Simulation summary

With DFT-PBEsol, we obtain for Heusler FeCo<sub>2</sub>Ge (Fm-3m) (+2% biaxial strain parallel to (001), zero out-of-plane strain) (remark: doubtful: the average over energy may be far from the value at the Fermi level itself, and can even change the other way) a density of states within about 0.2 eV of the Fermi level of 1.150 states/eV per atom.
With LAK, we obtain for Pb6SSe2Te3 (C2/m) (remark: doubtful) an electron effective mass of 0.18 m_e.
With DFT-PBEsol, we obtain for KBaMo<sub>6</sub>Te<sub>6</sub> (P-6) a formation energy of -0.56 eV/atom.
Calculations on Hf<sub>2</sub>Nb<sub>2</sub>B<sub>3</sub> (C2/m) ((001) plane strained biaxially by -1%) with DFT-r2SCAN yield a longest distance from B to its first shell of neighbours of 2.404 Å and a strain normal to the (001) plane of 0.669 %.
With RPA@r2SCAN, we obtain for TiW4 (I4/m) a formation energy of -0.04 eV/atom.
Calculations on chalcopyrite ZnSiAs<sub>2</sub> ((110) plane strained biaxially by -3.6%) with HSEsol yield a theoretical band gap of 1.19 eV. As measured, unstrained ZnSiAs2 (I-42d) has a band gap of 1.75 eV.
Calculations on Pt<sub>4</sub>Cu<sub>3</sub> (I4/mmm) with DFT-PBEsol yield a density of states within about 0.2 eV of the Fermi level of 1.047 states/eV per atom, a shear modulus (Hill average) of 75.56 GPa, a Young's modulus (Hill average) of 204.6 GPa, an elastic constant C11 of 371.3 GPa, an elastic constant C12 of 154.4 GPa and an elastic constant C13 of 202.7 GPa.
With DFT-r2SCAN, we obtain for PbMo6C3Ge4 (R3m) a volume of 15.5 Å³/atom.
With PET-MAD-S 1.6 (machine-learned potential), we obtain for Y3Ga7 (Cmmm) a formation energy of -0.57 eV/atom.
Calculations on Mo<sub>2</sub>Ta<sub>2</sub>S<sub>3</sub>Te<sub>5</sub> (P3m1) (cell parameters taken from Mo<sub>2</sub>V<sub>2</sub>S<sub>3</sub>Te<sub>5</sub>) with DFT-HSE06 yield a magnetic moment of 0.15 μB/atom.
With DFT (LDA), we obtain for CoPtCu5 (Cm) (+2% biaxial strain in the (001) plane) a magnetic moment of 0.23 μB/atom.
Calculations on Ge<sub>6</sub>SnSi<sub>3</sub>C<sub>6</sub> (Pm) ((001) plane strained biaxially by +1%) with DFT-PBEsol (remark: doubtful: the gap is so narrow that the bands may be inverted) yield a hole mass (harmonic mean over directions) of 0.460 m_e.